* SrTeSe2 (Pm): r2SCAN+rVV10 hole effective mass at 17° from the a* axis 0.85 m_0, b-axis hole mass m_h,b 1.7 m_0, effective mass of holes at 17° to the c-axis 4.5 m_0
* Rb2Au2P2S6 (C2/m): r2SCAN+rVV10 b-axis hole mass m_h,b 0.64 m_0, effective hole mass along a direction tilted 4° from the normal to the a–b plane 1.9 m_0, effective hole mass along a direction 4° from the a axis 3.4 m_0
* RbNdBeF6 (P2_1/m): r2SCAN b-axis hole mass m_h,b 8.5 m_0, effective mass of holes at 12° to the c-axis 15 m_0, hole effective mass at 12° from the a* axis 40 m_0
* Na2SrV2O7 (R32): r2SCAN hole effective mass in the ab plane 14 m_0, m_h* along c 2.5 m_0
* SrAg2GeSe2S2 (C2): r2SCAN effective hole mass along a direction tilted 12° from the normal to the a–b plane 0.31 m_0, effective hole mass along a direction 12° from the a axis 0.37 m_0, b-axis hole mass m_h,b 0.84 m_0
* orthorhombic BiCrO3: r2SCAN+U m_h* along c 0.95 m_0, b-axis hole mass m_h,b 1.5 m_0, hole effective mass along a 1.7 m_0
* Na3PmTb2Se6 (C2/m): r2SCAN+rVV10 b-axis hole mass m_h,b 0.70 m_0, hole effective mass along a 0.71 m_0, effective hole mass along the ab-plane normal 1.7 m_0
* C12H10CuN6S2 (C2/c): r2SCAN+rVV10 effective mass of holes in a direction inclined at 14° to [101] 0.89 m_0, effective mass of holes in a direction inclined at 4° to [10−1] 5.7 m_0, b-axis hole mass m_h,b 10 m_0
* CaBi2Se4 (R-3m): r2SCAN+rVV10 hole effective mass in the ab plane 0.49 m_0, m_h* along c 1.1 m_0
* Ag2TiF6 (P4_2/mnm): r2SCAN hole effective mass in the ab plane 20 m_0, m_h* along c 5.9 m_0
* SrLaAgSe3 (Cmcm): r2SCAN+rVV10 m_h* along c 0.84 m_0, hole effective mass along a 1.1 m_0, b-axis hole mass m_h,b 1.7 m_0
* K3Ca3IO8 (R-3m): r2SCAN hole effective mass in the ab plane 2.0 m_0, m_h* along c 3.7 m_0
* RbK3Na2Br6 (C2/m): r2SCAN+rVV10 effective mass of holes in a direction inclined at 10° to [101] 3.7 m_0, b-axis hole mass m_h,b 3.8 m_0, effective mass of holes at 23° to the c-axis 3.9 m_0
* IrHCl4 (C2/c): r2SCAN+rVV10 effective mass of holes in a direction inclined at 15° to [10−1] 1.7 m_0, effective mass of holes in a direction inclined at 8° to [101] 10 m_0, b-axis hole mass m_h,b 24 m_0
* NaOsO2F2 (P2_1/c): r2SCAN m_h* along c 0.78 m_0, b-axis hole mass m_h,b 6.5 m_0
* Sr4Ta2O9 (P-3c1): r2SCAN hole effective mass in the ab plane 16 m_0